Calculated properties

compound & symmetry & case & functional & surface energy [J/m2] \\
\hline
ZnSc8Hf4Zr2N15 & I4/m & (310) surface & r2SCAN & 1.47 \\